BiCdO3 (No. 146) / vdW-DF3-opt2, at 0 K, by one route / spontaneous polarisation: 56.2 μC/cm²
SbF3 (antimony(III) fluoride) (No. 41) / r2SCAN, at 0 K, by one route / spontaneous polarisation: 35.4 μC/cm²
chiolite (Na5Al3F14) / r2SCAN, at 0 K, by one route / spontaneous polarisation: 0.0 μC/cm²
AgTmGe2S4 (Cm) / r2SCAN+rVV10, at 0 K, by one route / spontaneous polarisation: 45.5 μC/cm²
Mg3MnSe4 (No. 215) / r2SCAN+rVV10, at 0 K, by one route / spontaneous polarisation: 0.0 μC/cm²
Nb4O9I2 (No. 44) / r2SCAN+rVV10, at 0 K, by one route / spontaneous polarisation: 42.8 μC/cm²
NbOBr2 (C2) / r2SCAN+rVV10, at 0 K, by one route / spontaneous polarisation: 20.5 μC/cm²
Na2BeI4 (No. 4) / r2SCAN, at 0 K, by one route / spontaneous polarisation: 0.5 μC/cm²
DyCuW2O8 (No. 2) / r2SCAN, at 0 K, by one route / spontaneous polarisation: 0.0 μC/cm²
rhombohedral cesium lead trifluoride / r2SCAN, at 0 K, by one route / spontaneous polarisation: 2.1 μC/cm²
CsScSnSe4 (Pm) / r2SCAN+rVV10, at 0 K, by one route / spontaneous polarisation: 6.5 μC/cm²
Na3NbSe4 (Pmn21) / r2SCAN+rVV10, at 0 K, by one route / spontaneous polarisation: 28.2 μC/cm²
alpha-PbO (P4/nmm) / r2SCAN+rVV10, at 0 K, by one route / spontaneous polarisation: 0.0 μC/cm²
Rb3Ta3V2O14 (No. 157) / r2SCAN, at 0 K, by one route / spontaneous polarisation: 53.7 μC/cm²
Al4CrO5(OH)5 (No. 36) / r2SCAN+rVV10, at 0 K, by one route / spontaneous polarisation: 24.0 μC/cm²
wurtzite manganese monoxide / r2SCAN+U, at 0 K, by one route / spontaneous polarisation: 79.1 μC/cm²